monoclinic MoCr₃Na₃O₈ [C2/m, monoclinic]
functional: r²SCAN+U
electron effective mass: 2.40 mₑ

trigonal ReMgLaO₆ [P312, trigonal]
functional: r2SCAN
electron effective mass: 1.40 mₑ

Zn2Ge2AsP3 [C2]
functional: r2SCAN
electron effective mass: 0.34 mₑ

monoclinic C₁₆H₁₉NO₄ [P2₁, monoclinic]
functional: r²SCAN+rVV10
electron effective mass: 42.00 mₑ

beta-K2Te2 [P63/mmc]
functional: r²SCAN+rVV10
electron effective mass: 0.47 mₑ

monoclinic C₉H₉N₅O₃ [Cc, monoclinic]
functional: r²SCAN+rVV10
electron effective mass: 21.00 mₑ

hexagonal In₂H₃P₃O₉ [P6₃/m, hexagonal]
functional: r2SCAN
electron effective mass: 1.00 mₑ

PbAcO2Cl [I4mm]
functional: r²SCAN+rVV10
electron effective mass: 0.48 mₑ